Computed values

crystal, case, method, remark, thermochemical threshold E_th(0 K) [eV]
SiH3O⁺ (rearranged structure) + InCl2⁻ ion-pair channel of electron collisions with InCl2(OSiH3) in the gas phase, -, B2GP-PLYP-D3(BJ)//ωB97X-D3(BJ), not checked against measurements, 6.49
the gas-phase dissociative electron attachment e⁻ + SiH3(hfac) → SiH3⁻ + hfac, hfac: hexafluoroacetylacetonato, PBE0-D3(BJ)//ωB97X-D3(BJ), not checked against measurements, 2.63
the gas-phase ion-pair formation e⁻ + ScCl2(NHMe) → ScCl(NHMe)⁺ + Cl⁻ + e⁻, -, ωB97M-V//ωB97X-D3(BJ), not checked against measurements, 7.96
"dissociative (e, 2e) ionization of an isolated GeH2(NH2) molecule into free NH2 and the loosely bound complex GeH2⁺", -, B2GP-PLYP-D3(BJ)//ωB97X-D3(BJ), not checked against measurements, 11.32
gas-phase dissociative ionization e⁻ + B(OEt)2 → B(OEt) + OEt⁺ (rearranged) + 2 e⁻, -, ωB97M-V//ωB97X-D3(BJ), not checked against measurements, 9.68
the gas-phase ion-pair formation e⁻ + Ta(iPr)Cl4 → TaCl4⁻ + iPr⁺ + e⁻, -, B2GP-PLYP-D3(BJ)//ωB97X-D3(BJ), not checked against measurements; a ground state's spin is unsure, 7.81
gas-phase dissociative ionization e⁻ + GeH2(iBu) → GeH2⁺ (as loosely held pieces) + iBu + 2 e⁻, -, ωB97M-V//ωB97X-D3(BJ), not checked against measurements, 10.73
electron-impact fragmentation of SnCl(NH2)3 gas into the positive ion SnCl(NH2)2⁺ and the negative ion NH2⁻, -, CCSD(T)//ωB97X-D3(BJ), not checked against measurements, 9.72
gas-phase ion-pair formation e⁻ + Ta(NtBu)(OH)3 → Ta(NtBu)(OH)2⁺ + OH⁻ + e⁻, -, ωB97M-V//ωB97X-D3(BJ), not checked against measurements, 10.64
gas-phase ion-pair formation e⁻ + SnF4(py) → SnF4⁻ + pyridine⁺ + e⁻, py: pyridine, B2GP-PLYP-D3(BJ)//ωB97X-D3(BJ), not checked against measurements, 8.02
dissociative electron attachment to gas-phase InFBr yielding InF⁻ + Br, -, r2SCAN-D4//ωB97X-D3(BJ), not checked against measurements, 1.16
gas-phase dissociative electron attachment e⁻ + AlH2(NEtMe) → AlH2 + NEtMe⁻, -, CCSD(T)//ωB97X-D3(BJ), not checked against measurements, 3.47